Simulation summary

We ran r2SCAN on a neutral Mg-on-Bi antisite (MgBi) in a sheet of MgZnBi (supercell size: 24 atoms) and found that its computed gap between filled and empty levels is 0.000 eV.
When a Be-on-Ga substitution (BeGa) in InGaO3 II (1-in-6 replacement) is calculated with HSE06, the computed gap between filled and empty levels is 0.416 eV and the largest spin moment on one atom is 0.405 μB.
When an In-on-Zn substitution (InZn) (next to 4 Se) in HgZn3Se2Te2 in No. 156 (1-in-12 replacement) is calculated with HSE06, the computed gap between filled and empty levels is 0.000 eV.
We ran optPBE-vdW on an I-on-Se substitution (ISe) in CdGa4Sb4Se in No. 8 (1-in-4 replacement) and found that its computed gap between filled and empty levels is 0.000 eV.